Computed values

crystal & space group & case & functional & remark & result \\
\hline
tetracalcium trialuminate (Ca4Al6O13) & I-43m, no. 217 & substitutional Mo on the Ca site (Mo_Ca), 1/8 substitution & DD-RSH-CAM & doubtful & calculated max. energy gap near E_F 3.564 eV \\
Sr6AlSb2 & P-62m & (10-10) surface, 22.4 Å film & r²SCAN & - & electronic density of states near the Fermi level (within about 0.2 eV) 0.575 states/eV per atom \\